Calculations on the neutral point defect V_P in trigonal In3P2As (space group P-3m1, trigonal) (24-atom cell, from the pure elements) with DFT (LDA) (remark: doubtful: it includes the strain energy of another functional's geometry) yield a formation enthalpy of 0.4 eV.

With DFT-r2SCAN, we obtain for a neutral Se vacancy (next to 3 Bi and 3 In) in a sheet of BiInSe3 (35-atom cell, from the pure elements) (remark: doubtful: it includes the strain energy of another functional's geometry) a formation enthalpy of 1.9 eV.

With LAK, we obtain for the neutral point defect V_I in monoclinic LiPbOI (space group C2/m, monoclinic) (24-atom cell, from the pure elements) (remark: doubtful: it includes the strain energy of another functional's geometry) a formation enthalpy of 3.4 eV.

With PBEsol+D3(BJ), we obtain for the neutral point defect Zn_i in trigonal MgCd2Zn3O6 (space group P3m1, trigonal) (36-atom cell, from the pure elements) (remark: doubtful: it includes the strain energy of another functional's geometry) a formation enthalpy of 0.9 eV.

With PBE+D3(BJ), we obtain for the neutral point defect V_S in B1 MgS (54-atom cell, Mg-rich) (remark: doubtful: it includes the strain energy of another functional's geometry) a formation enthalpy of 1.5 eV.

With DFT (LDA), we obtain for the neutral point defect H_i in monoclinic LaYTa2O8 (space group C2, monoclinic) (24-atom cell, from the pure elements) a formation enthalpy of 1.5 eV.

Calculations on the neutral point defect V_N (site 2 of 8) in monoclinic GeSi2N4 (space group Pm, monoclinic) (28-atom cell, from the pure elements) with DFT (LDA) yield a formation enthalpy of 4.7 eV.

With DFT-PBE, we obtain for the neutral point defect Li_i in cubic perovskite SrSnO3 (40-atom cell, from the pure elements) a formation enthalpy of 0.4 eV.

With DFT-r2SCAN, we obtain for the neutral point defect V_Sb in breithauptite (NiSb) (48-atom cell, Sb-rich) a formation enthalpy of 2.1 eV.

Calculations on the neutral point defect V_Si (next to 1 Ge and 3 Si) in rhombohedral GeSi3 (space group R3m, rhombohedral) (28-atom cell, Ge-rich) with MACE-MPA-0 (machine-learned potential) yield a formation enthalpy of 2.5 eV.

Calculations on the neutral point defect O_i in β-Si3N4 (28-atom cell, N-rich) with DFT-PBEsol yield a formation enthalpy of 1.4 eV.

With RPBE, we obtain for a neutral Li-on-Al antisite in LiYAlSi2 (space group Imm2) (35-atom cell, from the pure elements) (remark: doubtful: it includes the strain energy of another functional's geometry) a formation enthalpy of 0.0 eV.

Calculations on the neutral point defect V_O (next to 1 Sn and 1 Ti) in orthorhombic Ba3SnTi2O9 (space group Cmm2, orthorhombic) (30-atom cell, from the pure elements) with DFT-PBEsol yield a formation enthalpy of 4.1 eV.

Calculations on a neutral O vacancy (site 1 of 4) in LuScSi2O7 (space group C2) (33-atom cell, from the pure elements) with DFT-PBE (remark: doubtful: it includes the strain energy of another functional's geometry) yield a formation enthalpy of 5.8 eV.

Calculations on the neutral point defect V_O (next to 1 Al and 1 Nb) in tetragonal Ba2AlNbO6 (space group P4/mmm, tetragonal) (30-atom cell, from the pure elements) with DFT-PBEsol (remark: doubtful: it includes the strain energy of another functional's geometry) yield a formation enthalpy of 5.2 eV.

Calculations on the neutral point defect V_P in tetragonal Ga2PAs (space group P-4m2, tetragonal) (32-atom cell, from the pure elements) with revPBE (remark: doubtful: it includes the strain energy of another functional's geometry) yield a formation enthalpy of 2.9 eV.

With r2SCAN+rVV10, we obtain for a neutral S interstitial in Zn3SSeTe (space group P3m1) (36-atom cell, from the pure elements) (remark: doubtful: it includes the strain energy of another functional's geometry) a formation enthalpy of 1.1 eV.

Calculations on the neutral point defect V_S (next to 3 W) in trigonal NbWS2Se2 (space group P3m1, trigonal) (24-atom cell, from the pure elements) with DFT-PBEsol (remark: doubtful: it includes the strain energy of another functional's geometry) yield a formation enthalpy of 3.8 eV.

With DFT (LDA), we obtain for the neutral point defect V_S (site 2 of 3) in trigonal Zr2S3Se (space group P3m1, trigonal) (24-atom cell, from the pure elements) (remark: doubtful: it includes the strain energy of another functional's geometry) a formation enthalpy of 4.0 eV.

With PBE+D3(BJ), we obtain for the neutral point defect Ga_In (site 1 of 2) in rhombohedral In2Ga2AlAs5 (space group R3m, rhombohedral) (40-atom cell, from the pure elements) (remark: doubtful: it includes the strain energy of another functional's geometry) a formation enthalpy of -0.5 eV.

Calculations on the neutral point defect V_Hg in trigonal ZnHgSTe (space group P3m1, trigonal) (36-atom cell, from the pure elements) with PBE+D4 (remark: doubtful: it includes the strain energy of another functional's geometry) yield a formation enthalpy of 1.9 eV.

With LAK, we obtain for the neutral point defect V_Pt in fluorite-type PtAl2 (space group Fm-3m, cubic) (48-atom cell, Pt-rich) (remark: doubtful: it includes the strain energy of another functional's geometry) a formation enthalpy of 4.1 eV.

With DFT-r2SCAN, we obtain for the neutral point defect V_Ta in rhombohedral Ta2NbN3 (space group R32, rhombohedral) (24-atom cell, from the pure elements) a formation enthalpy of 3.7 eV.

With DFT-PBEsol, we obtain for the neutral point defect V_H in monoclinic NaOH (24-atom cell, from the pure elements) a formation enthalpy of 3.0 eV.